Computed values

r2SCAN run on Rb3(CO3)F [No. 167] finished: bulk modulus B = 29 GPa